{"formula": "Ti₃GeN", "sg": "Cmcm, no. 63", "case": "neutral germanium-on-titanium antisite (Ge_Ti) (15-fold site), supercell of 30 atoms", "xc": "DFT-PBEsol", "density of states within about 0.4 eV of the Fermi energy [states/eV per atom]": 0.573}
{"formula": "Ba₂NiSi₃", "sg": "P6̄2m, no. 189", "case": "antimony substitutional on silicon (Sb_Si) (site 1 of 2), substituted fraction x = 1/18", "xc": "DFT-HSE06", "density of states within about 0.4 eV of the Fermi energy [states/eV per atom]": 0.281}
{"formula": "LaYGa₂", "sg": "P4/mmm, no. 123", "case": "neutral yttrium-on-gallium antisite (Y_Ga), supercell of 32 atoms", "xc": "SOGGA11", "density of states within about 0.4 eV of the Fermi energy [states/eV per atom]": 0.734}
{"formula": "La₃IrPt₂", "sg": "C2/m, no. 12", "case": "silver substitutional on platinum (Ag_Pt) (site 2 of 2), substituted fraction x = 1/12", "xc": "mBEEF", "density of states within about 0.4 eV of the Fermi energy [states/eV per atom]": 0.620}
{"formula": "HfW2TiSi4", "sg": "Pm", "xc": "DFT-HSE06", "density of states within about 0.4 eV of the Fermi energy [states/eV per atom]": 0.222}
{"formula": "Ge₃SiC", "sg": "C2/m, no. 12", "case": "phosphorus substitutional on carbon (P_C), substituted fraction x = 1/6", "xc": "DFT-r2SCAN", "density of states within about 0.4 eV of the Fermi energy [states/eV per atom]": 0.083}
{"formula": "Nb₆PtAl", "sg": "Pm3̄, no. 200", "xc": "BLYP", "density of states within about 0.4 eV of the Fermi energy [states/eV per atom]": 1.185}
{"formula": "Hf₂TaS₄Te₂", "sg": "P3m1, no. 156", "case": "antimony substitutional on tantalum (Sb_Ta), substituted fraction x = 1/4", "xc": "HSE06+D3(BJ)", "density of states within about 0.4 eV of the Fermi energy [states/eV per atom]": 0.227}
{"formula": "Sr2CdAl7", "sg": "P-4m2", "xc": "TPSS", "density of states within about 0.4 eV of the Fermi energy [states/eV per atom]": 0.247}
{"formula": "NbMo₃SSe₇", "sg": "P3m1, no. 156", "xc": "DFT-r2SCAN", "density of states within about 0.4 eV of the Fermi energy [states/eV per atom]": 0.207}
{"formula": "CuAl2O4", "sg": "Fd-3m", "xc": "DFT-PBEsol", "density of states within about 0.4 eV of the Fermi energy [states/eV per atom]": 0.485, "spin polarisation of the electronic states near the Fermi level [%]": -70.19, "maximum site-projected spin moment [μB]": 0.632}
{"formula": "Ag₈Au₂Sn₂BiSb₃", "sg": "Fmm2, no. 42", "xc": "DFT-PBEsol", "density of states within about 0.4 eV of the Fermi energy [states/eV per atom]": 0.343, "mixing enthalpy with respect to P4̄m2 Ag₄AuSnSb₂ and P4̄m2 Ag₄AuSnBi₂ [meV atom⁻¹]": 0.415}
{"formula": "Ti₃Mo₂Co", "sg": "P4/mmm, no. 123", "xc": "DFT-r2SCAN", "density of states within about 0.4 eV of the Fermi energy [states/eV per atom]": 1.027, "spin polarisation of the electronic states near the Fermi level [%]": 4.33, "maximum site-projected spin moment [μB]": 1.253}
{"formula": "Sn5Te7", "sg": "P-3m1", "case": "P substituting for Te (site 1 of 4), 1 in 21", "xc": "r2SCAN+rVV10", "density of states within about 0.4 eV of the Fermi energy [states/eV per atom]": 0.427}
{"formula": "Ta₂CoAl₃", "sg": "P6₃/mmc, no. 194", "xc": "DFT-PBEsol", "density of states within about 0.4 eV of the Fermi energy [states/eV per atom]": 0.698}
{"formula": "LaIrRhSb2", "sg": "P4/nmm", "case": "neutral Sb vacancy (4-fold site), 30-atom cell", "xc": "HISS", "density of states within about 0.4 eV of the Fermi energy [states/eV per atom]": 0.501}
{"formula": "HfTi5C3N3", "sg": "P4mm", "xc": "DFT-HSE06", "density of states within about 0.4 eV of the Fermi energy [states/eV per atom]": 0.253}
{"formula": "La₃Ru₂Zn₉", "sg": "C2/m, no. 12", "case": "neutral oxygen in an interstitial position (Oᵢ), supercell of 28 atoms", "xc": "optB88-vdW", "density of states within about 0.4 eV of the Fermi energy [states/eV per atom]": 0.584}
{"formula": "Zr2S3", "sg": "P-31c", "xc": "DFT-r2SCAN", "density of states within about 0.4 eV of the Fermi energy [states/eV per atom]": 0.422}
{"formula": "Zr₃TaMn₈", "sg": "Cm, no. 8", "case": "rhenium substitutional on manganese (Re_Mn) (site 3 of 4), substituted fraction x = 1/24", "xc": "DFT-HSE06", "density of states within about 0.4 eV of the Fermi energy [states/eV per atom]": 0.395, "spin polarisation of the electronic states near the Fermi level [%]": -2.31, "total spin moment per cell [μB]": 56.15, "maximum site-projected spin moment [μB]": 3.327}
{"formula": "ZnGeAs₂", "sg": "P4̄m2, no. 115", "case": "bismuth substitutional on germanium (Bi_Ge), substituted fraction x = 1/8", "xc": "DFT-HSE06", "density of states within about 0.4 eV of the Fermi energy [states/eV per atom]": 0.094}
{"formula": "Mo6PtGa", "sg": "Pm-3", "case": "neutral Mo vacancy, 32-atom cell", "xc": "r2SCAN+D3(BJ)-ATM", "density of states within about 0.4 eV of the Fermi energy [states/eV per atom]": 0.722}
{"formula": "Nb2Cr", "sg": "I4/mmm", "case": "neutral Nb vacancy, 27-atom cell", "xc": "DFT-HSE06", "density of states within about 0.4 eV of the Fermi energy [states/eV per atom]": 0.800}
{"formula": "Ba₃Sr₃Ca", "sg": "P6₃/m, no. 176", "xc": "r2SCAN+SOC", "density of states within about 0.4 eV of the Fermi energy [states/eV per atom]": 1.480}